ordered Ge0.5Si0.5S2 (I-4, tetragonal), biaxially strained by +2% in the (001) plane
functional: LDA
calculated band gap: 2.2 eV